[HSE06] Y2Ir3PdGa4 (C222, No. 21), substitutional Co impurity at the Ir site (4-fold site), 1 in 9: DOS near EF (about ±0.4 eV) = 0.425 states/eV per atom
[r2SCAN-L] SrAg5 (F-43m, No. 216), substitutional Na impurity at the Sr site, 1 in 4: DOS near EF (about ±0.4 eV) = 0.343 states/eV per atom
[MS1] SrPt6Ga4 (P-6m2), Pb substituting for Ga (9-fold site), 1 in 12: DOS near EF (about ±0.4 eV) = 0.377 states/eV per atom
[HSE06] Hf5Te8 (C2/m), S substituting for Te (site 1 of 3), 1 in 16: DOS near EF (about ±0.4 eV) = 0.354 states/eV per atom
[r2SCAN] In5Ga2Te5Se2 (P1, No. 1), neutral Se vacancy (next to 6 In), 42-atom cell: DOS near EF (about ±0.4 eV) = 0.347 states/eV per atom
[HSE12s] Ca5Ge3H (I4/mcm, No. 140), neutral H vacancy, 36-atom cell: DOS near EF (about ±0.4 eV) = 0.417 states/eV per atom
[HSE06] Fe11Si5 (Pm-3m, No. 221), substitutional Pt impurity at the Fe site (next to 3 Fe and 5 Si), 1 in 22 (remark: doubtful: the cells may differ in a second way, such as a distortion that only some of them made, so their differences needn't come from the stated change): DOS near EF (about ±0.4 eV) = 0.294 states/eV per atom, spin polarization ratio near the Fermi energy = -22.62 %, total spin moment ms of the cell = 55.07 Bohr magnetons
[r2SCAN] Sc6Ga2O (Fm-3m), neutral O vacancy, 36-atom cell: DOS near EF (about ±0.4 eV) = 0.995 states/eV per atom
[vdW-DF-cx] La4BiAs2Se (P2/m, No. 10), neutral As vacancy (site 1 of 2), 32-atom cell: DOS near EF (about ±0.4 eV) = 0.448 states/eV per atom
[r2SCAN] ordered Hf2In0.5Ga0.5N (P-6m2, No. 187): DOS near EF (about ±0.4 eV) = 0.318 states/eV per atom
[rVV10] Nb3S4 (P-3m1), Zr substituting for Nb (site 1 of 2), 1 in 12: DOS near EF (about ±0.4 eV) = 0.323 states/eV per atom
[r2SCAN] Ir2Zn2Ga (P4/mbm), Al substituting for Zn, 1 in 12: DOS near EF (about ±0.4 eV) = 0.289 states/eV per atom
[PBEsol] Y4ScS5 (I4/mmm, No. 139), neutral S vacancy (next to 6 Y), 50-atom cell: DOS near EF (about ±0.4 eV) = 0.466 states/eV per atom
[rVV10] HfZr2S2Te2Se2 (Cm): DOS near EF (about ±0.4 eV) = 0.230 states/eV per atom, E_mix (ref. HfZr2S2Se4 and HfZr2S2Te4, both Cm) = 3.446 meV atom⁻¹
[HSEsol] W2RhCo (I4/mmm, No. 139), substitutional Ru impurity at the Co site, 1 in 8: DOS near EF (about ±0.4 eV) = 0.395 states/eV per atom
[PBEsol] Mn6Ga5Al (Cmmm): DOS near EF (about ±0.4 eV) = 0.537 states/eV per atom, spin polarization ratio near the Fermi energy = -31.07 %, Hill-averaged shear modulus GH = 79.11 GPa, Young's modulus (Voigt–Reuss–Hill average) = 202.1 GPa, maximum site-projected spin moment = 2.446 Bohr magnetons, ν_VRH = 0.278
[r2SCAN+SOC] TaSe2 (P-6m2), I substituting for Se (site 1 of 4), 1 in 24: DOS near EF (about ±0.4 eV) = 0.589 states/eV per atom
[PBEsol] GeSi6C (Pmm2, No. 25): DOS near EF (about ±0.4 eV) = 0.098 states/eV per atom
[TM] Ti2WAl (Fm-3m), Nb substituting for Ti, 1 in 16: DOS near EF (about ±0.4 eV) = 0.653 states/eV per atom
[PBEsol] Fe3Ge (Fm-3m, No. 225), substitutional Al impurity at the Ge site, 1 in 8: DOS near EF (about ±0.4 eV) = 0.912 states/eV per atom, spin polarization ratio near the Fermi energy = -1.04 %, total spin moment ms of the cell = 41.51 Bohr magnetons, maximum site-projected spin moment = 2.545 Bohr magnetons
[PBEsol] TaNi6Ga (P4/mmm, No. 123), neutral Ni-on-Ga antisite defect, 32-atom cell: DOS near EF (about ±0.4 eV) = 0.790 states/eV per atom, spin polarization ratio near the Fermi energy = -4.80 %, total spin moment ms of the cell = 0.479 Bohr magnetons, maximum site-projected spin moment = 0.264 Bohr magnetons
[PBEsol] FeAu2Ag6 (P-1): DOS near EF (about ±0.4 eV) = 0.579 states/eV per atom, spin polarization ratio near the Fermi energy = -52.92 %, maximum site-projected spin moment = 3.114 Bohr magnetons
[r2SCAN+rVV10] W2TiMoTe8 (P3m1): DOS near EF (about ±0.4 eV) = 0.231 states/eV per atom
[r2SCAN+SOC] Hf4Zr3C2N5 (I4mm, No. 107), substitutional P impurity at the N site (site 5 of 5), 10% P: DOS near EF (about ±0.4 eV) = 0.270 states/eV per atom
[PBEsol] Cu4NiAgAl6 (I4/mmm, No. 139): DOS near EF (about ±0.4 eV) = 0.225 states/eV per atom
[HSE06] YZr5Ti6Ir6 (Cm, No. 8), middle pair: DOS near EF (about ±0.4 eV) = 0.568 states/eV per atom
[r2SCAN] MnRhNiGa (F-43m, No. 216), neutral Ga-on-Ni antisite defect, 32-atom cell: DOS near EF (about ±0.4 eV) = 0.368 states/eV per atom, spin polarization ratio near the Fermi energy = -0.36 %, total spin moment ms of the cell = 38.71 Bohr magnetons, maximum site-projected spin moment = 3.841 Bohr magnetons
[r2SCAN+SOC] RhAl2 (P-62m, No. 189): DOS near EF (about ±0.4 eV) = 0.274 states/eV per atom
[HSE06] MgPtAl5 (P4/mmm), neutral Al-on-Mg antisite, 28-atom cell: DOS near EF (about ±0.4 eV) = 0.289 states/eV per atom
[HSE06] TaTiRu6 (Pmm2, No. 25): DOS near EF (about ±0.4 eV) = 0.701 states/eV per atom
[r2SCAN] MnNiGe (Pnma, No. 62): DOS near EF (about ±0.4 eV) = 0.428 states/eV per atom, spin polarization ratio near the Fermi energy = -14.55 %, maximum site-projected spin moment = 3.592 Bohr magnetons
[PBEsol] Mn2CoNi (I-4m2, No. 119) (remark: doubtful): DOS near EF (about ±0.4 eV) = 1.061 states/eV per atom, spin polarization ratio near the Fermi energy = -14.31 %, maximum site-projected spin moment = 2.381 Bohr magnetons